At the rev-vdW-DF2 level, H2O2 adsorbed on Ir(111) precovered with 1.9 (Cp) per nm² (1.61 nm² cell) (remark: the layer has a lower arrangement that the search missed) shows a shortest bond from adsorbate O to surface Ir of 2.29 Å, a longest O-H bond length within the adsorbate of 1.00 Å and a O-O bond length within the adsorbate of 1.49 Å.